gaseous VF, name: vanadium monofluoride by ωB97X-D3(BJ) → vanadium–fluorine distance 1.791 angstrom